Computed values

iron(III) oxide (Fe2O3) (Pmma, #51), transition: Néel
functional: r²SCAN+U linear response
remark: probably too high
energy width of the spin-wave dispersion from a linear-response (LR) calculation: 174 meV
magnon velocity from linear response: 27.6 km/s

Ca2 Cu3 La2 O8 (I4/mmm, #139)
functional: r²SCAN linear response
remark: above the gap, and may be far too high
energy width of the spin-wave dispersion from a linear-response (LR) calculation: 589 meV

cobalt(II) oxide (CoO) (C2/m, #12)
functional: r²SCAN linear response
remark: probably too high
energy width of the spin-wave dispersion from a linear-response (LR) calculation: 116 meV

Cu2 Li1 O4 Y1 (I4/mmm, #139)
functional: r²SCAN linear response
remark: above the gap, and may be far too high
energy width of the spin-wave dispersion from a linear-response (LR) calculation: 609 meV